First-principles data

monoclinic ZnCdSbAs in No. 14 / r2SCAN / r2SCAN BTE mean free path Λ<sub>50</sub> at 50% thermal conductivity accumulation at 300 K 54.7 nm / four-phonon scattering rate of heat-carrying phonons normalized to their total rate at 300 K (Boltzmann equation, r2SCAN functional) 16.9 %